Computed values

According to r²SCAN, an O atom (bonded to 2 In and 1 Ga at 1.91 to 2.12 Å) in low-density a-InGaZnO4 (ρ = 4.75 g/cm³) (quenched sample no. 8, free of defects) (remark: such values missed their lab check; a learned potential made the glass) has a C_Q(¹⁷O) of 5.99 MHz and an EFG tensor asymmetry of 0.43.